DFT results

Q: What does EAM (force field) give for Ti3Mo3Al2 (R32)?
A: The bulk modulus K is 145 GPa.

Q: What does DFT-PBEsol give for the (010) surface of Hf2N2Se (Immm, No. 71) (12.3 Å film)?
A: The VBM depth below vacuum is 5.3 eV.

Task: estimate the DFT-PBEsol result for MnPt7 (I4/mmm, No. 139).
Answer: density of states within about 0.4 eV of the Fermi energy 1.073 states/eV per atom and highest spin moment of any atom 3.932 μ_B

Q: What does DFT-HSE06 give for a mercury dopant on an aluminum site (next to 9 Al and 3 Mo) in Al5Mo (R-3c, No. 167) (1 in 40)?
A: The substitution energy is 1.1 eV.

Task: estimate the HSE03 result for a neutral germanium antisite on the silicon site (next to 2 Ge and 2 Si) in GeSi2Sn (I2_12_12_1, No. 24) (32-atom cell).
Answer: calculated largest spacing between adjacent energy levels near the Fermi level 0.626 eV and calculated HOMO-LUMO gap 0.626 eV

Q: What does DFT-HSE06 give for AlAsGaSb (Pmc2_1, No. 26)?
A: The average volume per atom is 26 Å³ per atom.

Task: estimate the r2SCAN+D4 result for Hg substituting for Al in delafossite AgAlO2 (R-3m) (1 in 7).
Answer: net spin magnetisation per cell 1 μ_B and highest spin moment of any atom 0.153 μ_B

Q: What does DFT-HSE06 give for an indium dopant on a bismuth site in AuBi2Y (P4/mmm, No. 123) (1 in 16) (remark: doubtful: the cells may differ in a second way, such as a distortion that only some of them made, so their differences needn't come from the stated change)?
A: The substitution energy is -0.2 eV.

Task: estimate the DD-PBE0+SOC result for PbSnSSe (Cm).
Answer: calculated largest spacing between adjacent energy levels near the Fermi level 0.852 eV and calculated HOMO-LUMO gap 0.852 eV

Q: What does MS1 give for a silicon dopant on an antimony site (site 3 of 3) in As2Ga6PSb3 (P1, No. 1) (1 in 6) (remark: doubtful: it includes the strain energy of another functional's geometry)?
A: The substitution energy is 0.6 eV.

Task: estimate the DFT-HSE06 result for Pd substituting for Au in Be12Au (I4/mmm) (1 in 4).
Answer: density of states within about 0.4 eV of the Fermi energy 0.177 states/eV per atom

Task: estimate the AM05 result for CoGa2 (P4/mmm, No. 123) (remark: doubtful: it includes the strain energy of another functional's geometry).
Answer: formation energy per atom -0.3 eV atom⁻¹

Task: estimate the DFT-PBEsol result for neutral hydrogen in an interstitial position in Ge3Nb8Si3Ti2 (P1, No. 1) (32-atom cell, from the pure elements).
Answer: formation energy -0.4 eV

Task: estimate the DFT-r2SCAN result for a zinc dopant on a gallium site (site 6 of 7) in AsGa7P6 (R3m, No. 160) (1 in 21).
Answer: substitution energy 0.9 eV

Q: What does DFT-r2SCAN give for Lu substituting for Y (15-fold site) in Y5AgZn2 (Fmmm) (1 in 20)?
A: The density of states within about 0.4 eV of the Fermi energy is 1.030 states/eV per atom.

Q: What does DFT-r2SCAN give for the (001) surface of Co8Mo (I4/mmm, No. 139) (7.0 Å film) (remark: doubtful)?
A: The surface energy γ is 2.5 J/m^2.

Task: estimate the DFT-r2SCAN result for the (10-10) surface of MnSn2Y6 (P-62m, No. 189) (14.0 Å film).
Answer: WF 3.1 eV

Task: estimate the DFT-HSE06 result for the (010) surface of Br5Fr2Na3 (C2/m, No. 12) (7.0 Å film).
Answer: CBM depth below vacuum 1.8 eV

Q: What does DFT-PBEsol give for the (110) surface of AgSr4 (Fdd2, No. 43) (10.4 Å film)?
A: The WF is 2.6 eV.

Task: estimate the MACE-MPA-0 (machine-learned potential) result for a selenium dopant on a chlorine site (next to 2 Cd and 2 Sr) in CdCl2O2PbSr (Cm, No. 8) (1 in 8).
Answer: substitution energy 1.9 eV

Task: estimate the DFT-HSE06 result for a thin (10-10)-oriented layer of CoFe3Ta2 (about 12 Å thick (on the ordered crystal's own axes), with Mo for the outermost Fe).
Answer: density of states within about 0.2 eV of the Fermi energy 0.492 states/eV per atom, spin polarization ratio near the Fermi energy 18.33 % and highest spin moment of any atom 3.097 μ_B

Q: What does DFT-r2SCAN give for Zr5Si3 (Fmmm)?
A: The density of states within about 0.4 eV of the Fermi energy is 0.889 states/eV per atom.

Task: estimate the WC result for the (100) surface of InPt2Y (P2_1/m, No. 11) (10.5 Å film).
Answer: calculated energy gap 0.0 eV

Q: What does DFT-r2SCAN give for a neutral Fe vacancy (site 2 of 3) in Ti4Fe3Pd (P4/mmm) (32-atom cell) (remark: doubtful)?
A: The density of states within about 0.4 eV of the Fermi energy is 0.732 states/eV per atom, the spin polarization ratio near the Fermi energy is -8.16 %, the net spin magnetisation per cell is 3.562 μ_B and the highest spin moment of any atom is 2.009 μ_B.

Task: estimate the DFT-PBEsol result for the (100) surface of Ruddlesden-Popper Ba2O4Sn (6.2 Å film).
Answer: surface energy γ 0.9 J/m^2

Task: estimate the DFT (LDA) result for neutral nitrogen in an interstitial position in GaIn3La3 (P-1, No. 2) (28-atom cell, from the pure elements) (remark: doubtful: it includes the strain energy of another functional's geometry).
Answer: formation energy -2.2 eV

Task: estimate the r2SCAN+SOC result for the (110) surface of CeSi2 (I4_1/amd, No. 141) (7.1 Å film) (remark: doubtful: it includes the strain energy of another functional's geometry).
Answer: surface energy γ 1.0 J/m^2

Task: estimate the vdW-DF3-opt1 result for the (110) surface of Cd2OS (I-42d, No. 122) (3.9 Å film).
Answer: VBM depth below vacuum 6.1 eV

Task: estimate the DFT-PBEsol result for RuCuZn2 (Fm-3m).
Answer: elastic stiffness c44 103.8 GPa and Poisson's ratio (Hill) 0.355

Task: estimate the DFT (LDA) result for Al4AsPSb2 (Amm2, No. 38) (remark: doubtful: it includes the strain energy of another functional's geometry).
Answer: formation energy per atom -0.3 eV atom⁻¹

Q: What does MACE-MPA-0 (machine-learned potential) give for Cr3N8Ti5 (P4mm, No. 99)?
A: The elastic stiffness c44 is 74.39 GPa and the Poisson's ratio (Hill) is 0.276.

Task: estimate the DFT-r2SCAN result for neutral carbon in an interstitial position in La6PtS2Se3 (P-1, No. 2) (36-atom cell).
Answer: density of states within about 0.4 eV of the Fermi energy 0.537 states/eV per atom